{"formula": "SnGe9Si2", "sg": "Cm", "case": "neutral Sn_Si center (site 2 of 2), 36-atom cell", "xc": "r2SCAN", "theoretical gap between the highest occupied and lowest unoccupied levels [eV]": 0.088}
{"formula": "2H-WTe2", "sg": "P63/mmc", "case": "Sc substituting for W, 1 in 8", "xc": "HSE06", "theoretical gap between the highest occupied and lowest unoccupied levels [eV]": 0.116}
{"formula": "InGa6P4As3", "sg": "Cm", "case": "neutral V_As center (site 3 of 3), 42-atom cell", "xc": "HSE06", "theoretical gap between the highest occupied and lowest unoccupied levels [eV]": 0.000}
{"formula": "indium(III) antimonide (InSb)", "sg": "P3m1", "case": "Te_Sb center, 1 in 18", "xc": "PBEsol", "theoretical gap between the highest occupied and lowest unoccupied levels [eV]": 0.000}
{"formula": "MgPbSnS3", "sg": "P3m1", "xc": "LDA", "theoretical gap between the highest occupied and lowest unoccupied levels [eV]": 0.000}
{"formula": "HfMoSb4", "sg": "Cm", "xc": "r²SCAN-L", "theoretical gap between the highest occupied and lowest unoccupied levels [eV]": 0.025}
{"formula": "FeSi-type cobalt monosilicide", "case": "Nb_Si center, 1 in 16", "xc": "AM05", "theoretical gap between the highest occupied and lowest unoccupied levels [eV]": 0.000}
{"formula": "SrCaAg2As2", "sg": "P-3m1", "case": "neutral Ag_As center, 24-atom cell", "xc": "HSE06", "theoretical gap between the highest occupied and lowest unoccupied levels [eV]": 0.000}
{"formula": "calcium metagermanate perovskite", "sg": "Pnma", "case": "Cu_Ca center, 1 in 8", "xc": "r²SCANh", "theoretical gap between the highest occupied and lowest unoccupied levels [eV]": 2.235, "net spin magnetization integrated over the cell [μB]": 1, "largest local spin magnetic moment μ_spin [μB]": 0.736}
{"formula": "CdHg2SeTe2", "sg": "I-4m2", "case": "Bi_Te center, 1 in 10", "xc": "PBEsol", "theoretical gap between the highest occupied and lowest unoccupied levels [eV]": 0.000}
{"formula": "inverse perovskite Ti3InN", "case": "Sn_In center, 1 in 8", "xc": "r2SCAN", "remark": "doubtful: the moment doesn't fit the electron count, so bands are partly filled on this k-mesh", "theoretical gap between the highest occupied and lowest unoccupied levels [eV]": 0.000}
{"formula": "Ga2Al4N3P3", "sg": "P3m1", "case": "In_Ga center (4-fold site), 1 in 8", "xc": "r²SCAN+D3(BJ)", "theoretical gap between the highest occupied and lowest unoccupied levels [eV]": 0.000}
{"formula": "laitakarite (Bi4Se3)", "sg": "R-3m", "case": "Sc substituting for Bi (6-fold site), 1 in 16", "xc": "HSE06+D3(BJ)", "theoretical gap between the highest occupied and lowest unoccupied levels [eV]": 0.131}
{"formula": "gamma-indium monoselenide", "sg": "R3m", "case": "Ta_In center (site 2 of 2), 1 in 14", "xc": "rVV10", "remark": "doubtful: this method may have relaxed the cell to another structure than the given one", "theoretical gap between the highest occupied and lowest unoccupied levels [eV]": 0.000}
{"formula": "wolframite-type nickel molybdate", "case": "Rh_Ni center, 1 in 4", "xc": "GAM", "remark": "not the ground state", "theoretical gap between the highest occupied and lowest unoccupied levels [eV]": 0.000}
{"formula": "Ga2Al2AsSb3", "sg": "Pm", "case": "Pb_Ga center (site 4 of 4), 1 in 8", "xc": "r2SCAN", "theoretical gap between the highest occupied and lowest unoccupied levels [eV]": 0.000}